Calculated properties

At the SCAN level, O6 Pb2 Sn1 Ti1 [P4/mmm, no. 123] shows a directionally averaged hole effective mass (harmonic mean) of 0.523 m_e.

According to PET-OMat-S (machine-learned potential), Co1 Nb3 Ni4 Si4 [Pm, no. 6] has a compression modulus of 195 GPa.

According to PBEsol, Ni1 Pd2 Zn1 [P4/mmm, no. 123] has a lowest zone-center optical phonon frequency (negative if imaginary) of 45.96 cm⁻¹.

According to LDA, Ag1 Ta2 [I4/mcm, no. 140] (remark: doubtful: it includes the strain energy of another functional's geometry) has a formation energy of 0.5 eV/atom.

According to LDA, Ba1 Cd1 F1 P1 [P4/nmm, no. 129] ((001) plane strained biaxially by +4.5%, remaining dimensions unchanged) (remark: doubtful) has an average high-frequency dielectric constant of 8.066 and a static refractive index n(0) averaged over directions of 2.840.

At the PBE+D3(BJ) level, Sb2SSeTe [R3m] shows an elastic stiffness c33 of 49.01 GPa, an elastic stiffness c44 of 31.44 GPa and a Poisson's ratio ν$_H$ in the Hill approximation of 0.240.

According to PBE, tetragonal rutile VO$_2$ has a near-Fermi-level density of states (DOS, window half-width ≈ 0.2 eV) of 0.514 states/eV per atom, a spin polarisation near the Fermi level of 96.51 % and a max. atomic spin moment m$_s$ of 1.051 μB.

According to r2SCAN, Hg5 Se4 Te1 [I$\bar{4}$m2, no. 119] has a formation energy of -0.2 eV/atom.